First-principles data

Crystal, Symmetry, System, Functional, Remark, Defect formation energy [eV]
InGa2AlO6, R-3, "neutral Al vacancy, 40-atom cell, from the pure elements", HSE06, doubtful: it includes the strain energy of another functional's geometry, 14.45